Simulation summary

Compound	Space group	System	Method	Remark	Formation enthalpy [eV per atom]
ZnNi9Sb2	I4/mmm	I4/mmm atomic arrangement with 67% mixed pairs	r2SCAN	-	-0.11
NbCaBa2Se6	C2/m	-	SevenNet-0 (machine-learned potential)	-	-1.44
NiBaGe2	R-3m	-	optB88-vdW	doubtful: it includes the strain energy of another functional's geometry	-0.52
BiCu2AgSe4	I-42m	-	SG4	-	-0.09
Mg7Ga	P-6m2	-	HSE06	-	-0.03
Ru5Ge	Cmmm	-	PET-OMat-S (machine-learned potential)	-	0.08
Pb4AlCu3Ca2	P-4m2	-	PBEsol	-	-0.13
MnPt4Ru5	P4/mmm	-	HSE06	not the ground state; doubtful	0.29
Ir4Pt5	I4/mmm	-	PBEsol	-	0.08
Al4PAsSb2	I-42m	-	MACE-MPA-0 (machine-learned potential)	-	-0.32
TaW2TiC4	C2/m	-	r2SCAN	-	-0.43
AlPt6Hf	Amm2	-	HSE06	-	-1.06
BiAuO2	P21/m	-	MACE-MPA-0+D3(BJ) (machine-learned potential)	-	-0.88
PtZn3	I4/mmm	-	r2SCAN+SOC	-	-0.42
Al4Ga3P6As	R3m	-	PBEsol	-	-0.48
NiIrZr2Ge4	Pm	-	r2SCAN	-	-0.48
AgNbS3	P21/m	-	rev-vdW-DF2	-	-0.75
MnFeSe3	Cmc21	-	SevenNet-l3i5 (machine-learned potential)	-	-0.34
ZrBi2PbO6	R3	-	MACE-MPA-0+D3(BJ) (machine-learned potential)	-	-1.98
Al8AgNi6Co	Cmmm	-	r2SCAN	doubtful: it includes the strain energy of another functional's geometry	-0.58
Hg2Cd5Te7	R3m	-	HSE06	-	-0.50
C13H9BrN2O2Te	P21/c	-	optPBE-vdW	doubtful: it includes the strain energy of another functional's geometry	-0.08
TaV3Pd4	P-1	-	r2SCAN	-	-0.23
Pt3La2Mg2	R-3m	-	PET-OMat-S (machine-learned potential)	-	-0.87